First-principles data

Q: What does r2SCAN+rVV10 give for orthorhombic Rb2PtI5 (space group Cmmm)?
A: The average Bader volume of Rb is 30.7 Å^3, the average Bader volume of Pt is 19.3 Å^3 and the average Bader volume of I is 46.5 Å^3.

Q: What does DFT (r2SCAN) give for Y5Mg13Zn5 (space group Cmcm)?
A: The Fermi-level density of states is 0.47 per eV per atom.

Q: What does r2SCAN+rVV10 give for hydrochlorothiazide form I (C7H8ClN3O4S2)?
A: The electric field gradient Vzz at Cl is 36.1 ×10²¹ V/m², the asymmetry parameter of the electric field gradient at Cl is 0.16, the magnitude of the Cl quadrupole coupling constant is 71.4 MHz and the highest NQR transition frequency for Cl is 35.9 MHz.

Q: What does DFT (r2SCAN) give for tetragonal Pd3Cu (space group I4/mmm)?
A: The R(450 nm) is 63 %, the R(550 nm) is 65 %, the R(633 nm) is 69 % and the R(650 nm) is 69 %.

Q: What does DFT (r2SCAN) give for orthorhombic Ba2Zr2O5 (space group Imma)?
A: The average Bader volume of Ba is 23.9 Å^3, the average Bader volume of Zr is 15.7 Å^3 and the average Bader volume of O is 14.1 Å^3.

Task: estimate the r2SCAN+rVV10 shifted to the HSE06 gap result for trigonal SrInSnH (space group P3m1).
Answer: refractive index perpendicular to the c axis at 589 nm 5.12 and refractive index for 589 nm light polarised parallel to the c-axis 4.32

Task: estimate the r2SCAN+rVV10 result for tetragonal RbBaPaSe4 (space group I4mm).
Answer: splitting of the top two valence bands 0.36 eV

Q: What does DFT (r2SCAN) give for tetragonal DyTi2Ga4 (space group I4/mmm)?
A: The volume is 17.6 Å³ per atom.

Task: estimate the DFT (r2SCAN) result for triclinic Li2Ba2Pb7(P4O13)2(P2O7)2 (space group P-1).
Answer: electric field gradient Vzz at Li 0.129 ×10²¹ V/m², asymmetry parameter of the electric field gradient at Li 0.49, magnitude of the Li quadrupole coupling constant 0.125 MHz, highest NQR transition frequency for Li 0.065 MHz, electric field gradient Vzz at Ba 8.04 ×10²¹ V/m² and asymmetry parameter of the electric field gradient at Ba 0.40

Task: estimate the DFT (r2SCAN) result for tetragonal Zr3PdZn2 (space group P4mm).
Answer: average Bader volume of Zr 17.5 Å^3, average Bader volume of Pd 20.6 Å^3 and average Bader volume of Zn 18.6 Å^3

Q: What does DFT (r2SCAN) give for La12MgCo6 (space group Im-3)?
A: The mean Bader effective charge QB of La is 0.79 e, the mean Bader effective charge QB of Mg is -0.92 e and the mean Bader effective charge QB of Co is -1.32 e.

Task: estimate the r2SCAN shifted to the HSE06 gap result for KZnPuO5 (space group C2/c).
Answer: refractive index nb at 589 nm 2.32, real part of the refractive index at 589 nm with the electric field 13° off the a axis 2.33 and n (λ = 589 nm, E at 13° to c) 2.39

Q: What does DFT (r2SCAN) give for La2MgPd3Ge4 (space group P-4m2)?
A: The shortest Pd–Ge distance is 2.50 angstrom, the shortest Mg–Ge distance is 2.66 angstrom and the shortest La–Ge distance is 3.30 angstrom.

Task: estimate the r2SCAN+U result for trigonal LiNiAcF6 (space group P312).
Answer: μ_Ni 1.75 μ_B

Task: estimate the DFT (r2SCAN) result for C14 Laves phase ScTc2 (space group P6_3/mmc).
Answer: ωp 4.35 eV, root-mean-square Fermi velocity 3.36 ×10⁵ m/s, ρ0λ product 9.91 ×10⁻¹⁶ Ω m², lowest plasma frequency ωp 4.34 eV, highest plasma frequency ωp in any direction 4.38 eV and ρ0λ along the best axis 9.24 ×10⁻¹⁶ Ω m²

Q: What does r2SCAN shifted to the HSE06 gap + SOC give for orthorhombic LuBi3O4Cl4 (space group Amm2)?
A: The refractive index along the a axis at 589 nm is 2.44, the refractive index nb at 589 nm is 2.45 and the refractive index for 589 nm light polarised parallel to the c-axis is 2.26.